DFT results

| Crystal | Space group | Case | Method | Result |
|---|---|---|---|---|
| hexagonal ErGa2 | #191 | biaxial ε∥ = -0.5%, (10-10) plane | LDA | density of states within about 0.2 eV of the Fermi level 4.553 states/eV per atom; mean Fermi velocity 0.664 10⁵ m/s; spin polarisation near the Fermi level -89.43 %; largest spin moment on one atom 2.417 μB |
| tetragonal PbOS | #129 | - | LDA | formation energy -0.42 eV per atom |
| tetragonal Ba3TiO5 | #140 | biaxial ε∥ = -0.5%, (110) plane | PBE | lattice constant a 7.423 Å; lattice constant c 11.92 Å; density 5.460 g/cm³; mean distance to the nearest neighbour 2.239 Å; shortest distance from O to its first shell of neighbours 1.824 Å; longest distance from O to its first shell of neighbours 2.980 Å |
| rhombohedral PbSiP2 | #160 | - | PBE+D3(BJ) | volume 25.4 Å³ per atom |